First-principles data

| formula | case | method | remark | result |
|---|---|---|---|---|
| gaseous Mo(C6H6)(CO)3 | name: (benzene)tricarbonylmolybdenum | PBE0-D3(BJ)//ωB97X-D3(BJ) | not checked against measurements | vertical IP 7.57 eV; ionization energy (adiabatic) 7.25 eV; electron affinity E(optimized neutral) − E(optimized anion) 0.43 eV; VDE (anion) 1.08 eV |
| CH3CH2I adsorbed on Ni(111) | - | rev-vdW-DF2 | this method missed its lab check | adsorbate binding energy (negative = attractive) -1.10 eV; formation energy relative to CH<sub>4</sub>(g), HI(g) and H<sub>2</sub>(g) 0.13 eV |
| the gas-phase dissociative electron attachment e⁻ + MoO2Cl2(AsH3) → MoO2Cl(AsH3) + Cl⁻ | - | B2GP-PLYP-D3(BJ)//ωB97X-D3(BJ) | not checked against measurements | minimum energy thermochemically required for the reaction at 0 K 0.08 eV |
| amorphous InGaZnO<sub>4</sub> (a-InGaZnO<sub>4</sub>) | nearest metal to an H on metal at an O vacancy holding one H (charge +1) | HSE06 on r²SCAN geometries | such values missed their lab check; a learned potential made the glass; some sites include a lasting rearrangement of the glass | mean absolute ⁷¹Ga quadrupolar coupling constant C_Q over 22 sites where that atom is Ga 14.9 MHz; lowest gallium-71 quadrupolar coupling magnitude C_Q across 22 sites where the atom is gallium 5.6 MHz; greatest absolute value of e²qQ/h (C_Q) for ⁷¹Ga among 22 such sites occupied by gallium 22.1 MHz; standard deviation (1σ) of the magnitude of the ⁷¹Ga quadrupolar coupling constant C_Q over 22 sites where that atom is Ga 4.8 MHz; size of the quadrupole coupling C_Q of ⁷¹Ga (mean over the 15 sites where it's bonded to 3 O and 1 H) 13.3 MHz; size of the quadrupole coupling C_Q of ⁷¹Ga (mean over the 7 sites where it's bonded to 4 O and 1 H) 18.3 MHz |